Calculated properties

| Crystal | Symmetry | Case | Theory | E$_{vac}$ − E$_{VBM}$ [eV] | observed |
|---|---|---|---|---|---|
| 1T-HfS$_{2}$ | No. 164 | freestanding sheet, 4L | PBE+D3(BJ) | 6.30 | - |
| zinc-blende GaAs(110) slab | - | 10.0 Å slab | revPBE | 4.82 | ionisation energy = 5.56 eV ((110) face) |